DFT results

| Crystal | Symmetry | Functional | Average volume per atom [Å3/atom] |
|---|---|---|---|
| ThNCl | P4/nmm | hybrid DFT (HSE06) | 19.4 |